Computed values

* stannite Cu2ZnSiTe4 in I-42m, #121, neutral vacancy on the Te sublattice: r2SCAN change of the net moment by a vacancy 0.00 μB
* chalcopyrite AgAlSe2, neutral vacancy on the Ag sublattice: r2SCAN+rVV10 change of the net moment by a vacancy 0.00 μB
* tetragonal MgZnTe2 in P-4m2, #115, neutral vacancy on the Mg sublattice: r2SCAN+rVV10 change of the net moment by a vacancy 1.99 μB
* Th2Pd2Bi in P4/mbm, neutral Th vacancy: r2SCAN change of the net moment by a vacancy 0.00 μB
* orthorhombic CaPdIn2 in Cmcm, #63, neutral vacancy on the Ca sublattice: r2SCAN change of the net moment by a vacancy 0.00 μB
* InGa3Se4 in P3m1, neutral Se vacancy: r2SCAN+rVV10 change of the net moment by a vacancy 0.00 μB
* TbPt2Be2 in P4/nmm, neutral Tb vacancy: r2SCAN (remark: 4f moments left out) change of the net moment by a vacancy 0.00 μB
* Ag2SiO3 in P212121, neutral O vacancy: r2SCAN+rVV10 change of the net moment by a vacancy 0.00 μB
* tetragonal TbPO4, neutral vacancy on the Tb sublattice: r2SCAN (remark: 4f moments left out) change of the net moment by a vacancy 3 μB
* trigonal HfZr2Se6 in P-3m1, #164, neutral vacancy on the Se sublattice: r2SCAN+rVV10 change of the net moment by a vacancy 0.40 μB
* orthorhombic Ni4Nb2O9 in Pbcn, #60, neutral vacancy on the O sublattice: r2SCAN+U change of the net moment by a vacancy 0.00 μB
* tetragonal LaAu2Ga2 in P4/nmm, #129, neutral vacancy on the Ga sublattice: r2SCAN change of the net moment by a vacancy 0.00 μB